## amorphous HfO2 with 6.7 F per nm², surface Hf atom (bonded to 6 O and F; 3.5 Å below the surface's top heavy atom; one of 2 alike)
HSE06 ΔSCF on r2SCAN+rVV10 geometries results
remark: its lab check passed, but had no case like this; one small patch, and a learned potential made the glass; the surface is metastable, as it has a lower form; less sure for a transition metal in a compound
core-level Hf 4f7/2 binding-energy shift (relative to the substrate's own line): 0.46 eV